| crystal | symmetry | method | result |
|---|---|---|---|
| Zr9S2 | I41/amd | r²SCAN | average on-site force constant of Zr 130 N/m; average on-site force constant of S 149 N/m |
| Ba3Nb2MoO9 | P-3m1 | r2SCAN+U | average on-site force constant of Ba 98 N/m; average on-site force constant of Nb 392 N/m; average on-site force constant of Mo 356 N/m; average on-site force constant of O 162 N/m |
| orthorhombic BO2SeY | Cmc21 | r²SCAN | average on-site force constant of Y 150 N/m; average on-site force constant of B 686 N/m; average on-site force constant of O 426 N/m; average on-site force constant of Se 93 N/m |
| trigonal AgF6InNi | P-31c | r2SCAN+U | average on-site force constant of Ag 52 N/m; average on-site force constant of Ni 237 N/m; average on-site force constant of In 341 N/m; average on-site force constant of F 113 N/m |
| NaLaCoWO6 | P21 | r2SCAN+U | average on-site force constant of Na 37 N/m; average on-site force constant of La 189 N/m; average on-site force constant of Co 167 N/m; average on-site force constant of W 677 N/m; average on-site force constant of O 206 N/m |
| GeAsS | Pnna | r2SCAN+rVV10 | average on-site force constant of Ge 224 N/m; average on-site force constant of As 154 N/m; average on-site force constant of S 145 N/m |
| hexagonal AgLa3S7Sn | P63 | r²SCAN | average on-site force constant of Ag 92 N/m; average on-site force constant of La 102 N/m; average on-site force constant of Sn 242 N/m; average on-site force constant of S 107 N/m |
| hexagonal Ba2OSb2Zn2 | P63/mmc | r2SCAN+rVV10 | average on-site force constant of Ba 80 N/m; average on-site force constant of Zn 88 N/m; average on-site force constant of Sb 99 N/m; average on-site force constant of O 107 N/m |
| L21 InMnNi2 | - | r²SCAN | average on-site force constant of Ni 104 N/m; average on-site force constant of Mn 116 N/m; average on-site force constant of In 170 N/m |
| TaMnFeGe | F-43m | r²SCAN | average on-site force constant of Ta 290 N/m; average on-site force constant of Mn 247 N/m; average on-site force constant of Fe 213 N/m; average on-site force constant of Ge 180 N/m |
| tetragonal AcO2SeY | P4mm | r²SCAN | average on-site force constant of Y 230 N/m; average on-site force constant of Ac 176 N/m; average on-site force constant of O 146 N/m; average on-site force constant of Se 81 N/m |
| orthorhombic SrB4O7 (strontium tetraborate) | Pmn21 | r²SCAN | average on-site force constant of Sr 106 N/m; average on-site force constant of B 510 N/m; average on-site force constant of O 419 N/m |
| CsHSO4 | P21/c | r²SCAN | average on-site force constant of Cs 30 N/m; average on-site force constant of H 206 N/m; average on-site force constant of S 1259 N/m; average on-site force constant of O 392 N/m |
| AlO(OH) | Pmn21 | r²SCAN | average on-site force constant of Al 333 N/m; average on-site force constant of O 345 N/m; average on-site force constant of H 200 N/m |
| Rb3MnH5 | I4/mcm | r²SCAN | average on-site force constant of Rb 25 N/m; average on-site force constant of Mn 155 N/m; average on-site force constant of H 41 N/m |
| ZnSeO3 | Pnma | r²SCAN | average on-site force constant of Zn 105 N/m; average on-site force constant of Se 520 N/m; average on-site force constant of O 211 N/m |